Calculated properties

ReMo3S8 (Imm2, no. 44) by r2SCAN+rVV10 (remark: doubtful: it includes the strain energy of another functional's geometry) => formation energy per atom -0.89 eV per atom
Rh4CdZnO8 (F-43m, no. 216) by GGA-PBE => mass density 7.079 g/cm³, mean nearest-neighbour (NN) spacing 2.066 Å, length of lattice vector a 8.764 Å, mean distance d_avg of the 4 nearest atoms from the Cd site 2.172 Å
Pb3Ti2SnO9 (P4mm) by r²SCAN => calculated E_g 2.01 eV
simple cubic Ge by PW91 => near-Fermi-level density of states (DOS, window half-width ≈ 0.4 eV) 0.492 states/eV per atom, highest Γ-point phonon frequency of the simulation cell 159.0 cm^-1
Cd6TeS3Se2 (Cm, no. 8), (001) plane strained biaxially by +0.5% by Stillinger-Weber (force field) => volume per atom 27.3 Å3/atom
ordered HfS1.5Se0.5 (P3m1, no. 156), (0001) plane strained biaxially by +3% by HSE => calculated E_g 1.64 eV
AsSbSeTe2, 2D sheet by GGA-PBE => formation energy per atom -0.11 eV per atom
Sb2S3 (R-3m, no. 166) by PBEsol0 => calculated minimum direct band gap 1.112 eV [measured: Sb2S3 (Pnma): smallest direct gap = 1.72 eV (single crystal, direct, optical absorption)]